amorphous InGaZnO$_{4}$ with a low mass density of 5.24 g cm⁻³, O atom (bonded to 3 Zn; 3.44 Å from the defect) at an O vacancy (charge +2; the missing O was bonded to 1 In, 1 Ga and 1 Zn; nearest metals In at 1.8 Å, Zn at 2.1 Å, Ga at 2.5 Å, Zn at 2.8 Å and Zn at 3.1 Å) / r2SCAN meta-GGA (remark: such values missed their lab check; a learned potential made the glass; includes a lasting rearrangement of the glass) / ¹⁷O NMR quadrupolar coupling parameter C_Q: 5.10 MHz / EFG tensor asymmetry: 0.24
amorphous SiO2 with 4.1 OH per nm², carrying the product of Ru(chd)(CO)3 → Ru(chd)(CO)2* + CO, reaction Ru(chd)(CO)2* + H2 → Ru(chd)(CO)(H2)* + CO (with the co-reactant's H-H bond parted), 1.45 nm² periodic slab, gas held at 10 Pa / transition-state theory on HSE06-D3(BJ)//r2SCAN+rVV10 (remark: not checked against measurements; a higher saddle may lie on the way; one patch of a glass that a learned potential made; the precursor's own reaction is doubtful; the slab has a lower form) / log10 k$_{fwd}$ (k$_{fwd}$ in s⁻¹, adsorbed reactant) at 250 °C: -2.7